Formula & Space group & Case & Theory & Remark & Result \\
\hline
zincblende ZnS & No. 216 & hydrogen diffusing interstitially, path: the lowest for long-range travel, charge +1 & r2SCAN meta-GGA & not checked against measurements & migration barrier at a hydrostatic volume change of -1.5% 0.581 eV; migration barrier at a hydrostatic volume change of +1.5% 0.663 eV; migration barrier at +2% biaxial strain in the (001) plane in the most favourable orientation 0.636 eV; migration barrier at -1% strain under uniaxial stress along [110] in the most favourable orientation 0.570 eV; migration barrier at +1% strain under uniaxial stress along [110] in the most favourable orientation 0.636 eV \\
gaseous Ru(OAc)3⁻ & - & singlet, anion of: tris(acetato)ruthenium & ωB97X-D3(BJ) & - & Hirshfeld charge on the Ru atom 0.37 e; Hirshfeld charge on each acetato ligand -0.46 e \\
MoO((CH3)3CN) adsorbed on Mo(110) & - & - & optB88-vdW//rev-vdW-DF2 & the same calculation in rev-vdW-DF2 missed its lab check; a ligand is bound by another atom than usual & formation energy (against Mo(s), CH4(g), NH3(g), H2O(g) and H2(g)) -0.03 eV \\
acetic acid adsorbed on AlN(0001), with NH2 on three in four of the top Al atoms and NH3 on the rest & - & coverage 1.00 per nm², intact & r2SCAN+rVV10 & not checked against measurements; the slab has an unscreened polarization field; at best metastable, as a reacted form is lower in r2SCAN+rVV10 & adsorption energy (negative if bound) -0.63 eV \\
second intermediate in the aqueous cleavage of the Ge-Cl bond of Ge(OH)3-Cl by H3PO4 & - & 3 further explicit waters, etchant at 1 mol/L, associative path; at this point: adduct & B3LYP-D4/C-PCM & - & Ge-Cl distance (bond to the leaving group) 2.342 Å \\
ZnSe & No. 216 & shear displacement of 1/2[1$\bar{1}$0] across the (111) slip plane, shuffle-set slip, ε$_{zz}$ = −3% (z along the slip-plane normal), with the work term for the corresponding constant stress & HSE06 on r2SCAN geometries & not checked against measurements & unstable stacking fault energy (also relaxed sideways) 696 mJ/m² \\
Si(001)-(2×1):H with rebonded SB steps & - & reaction BCl3(g) + H* → BCl2* + HCl(g) (exchange with a surface group; the two bonds swap partners) at a surface Si atom that is rebonded to a step, 4.73 nm² supercell & transition-state theory on r2SCAN+rVV10 & not checked against measurements & log10 of the rate of crossing the barrier in s⁻¹ (from the gas at 1 Torr, per free site, 400 °C) -6.2; log10 of the rate of crossing the barrier in s⁻¹ (from the gas at 1 Torr, per free site, 600 °C) -4.2; log10 of the rate of crossing the barrier in s⁻¹ (from the gas at 1 Torr, per free site, 800 °C) -2.9; log10 of the rate of crossing the barrier in s⁻¹ (from the gas at 1 Torr, per free site, 1000 °C) -1.9; log10 of the rate constant of crossing the barrier in s⁻¹ (from the adsorbed state, 400 °C) 2.4; log10 of the rate constant of crossing the barrier in s⁻¹ (from the adsorbed state, 600 °C) 4.7 \\
SeCl⁻ + SiH$_{3}$⁺ ion-pair channel of gas-phase Se(SiH$_{3}$)Cl under electron impact & - & - & PBE0-D3(BJ)//ωB97X-D3(BJ) & not checked against measurements & thermochemical threshold energy at 0 K 8.82 eV \\